Calculated properties

With r2SCAN + one-dimensional multiphonon theory with HSE06 coupling, we obtain for a nearest-neighbor $\mathrm{B_{Ga}}$–$\mathrm{Ca_{Ga}}$ pair in alpha-GaN (net spin 1 μB at charge 0 and 0 μB at charge -1) (remark: from an extrapolated curve; near or past the s-wave limit, so it only shows fast capture; such values missed their lab check badly, and real capture can be far faster) a direct multiphonon capture cross-section at 300 K (hole capture at charge -1) of 5e-13 cm².

Calculations on Pd on Sn's site in rutile SnO2 in P42/mnm (net spin 0 μB at charge 0 and 1 μB at charge -1) with r2SCAN + one-dimensional multiphonon theory with HSE06 coupling (remark: one charge would lose its carrier to a band; other routes probably dominate; such values missed their lab check badly, and real capture can be far faster) yield a direct multiphonon capture cross-section at 300 K (hole capture at charge -1) of 5.1e-21 cm².